{"compound": "NaAc2FeSe6", "space_group": "Fm-3m", "method": "r²SCAN+rVV10", "remark": "doubtful", "spin polarization around the Fermi energy [%]": -27.45}
{"compound": "RbPrSe2", "space_group": "R-3m", "system": "+1.6% biaxial strain in the (10-10) plane", "method": "DFT-PBEsol", "spin polarization around the Fermi energy [%]": 100, "largest single-site spin moment (m_max) [μ_B]": 1.948, "average in-plane stress (tensile positive) [GPa]": 0.959}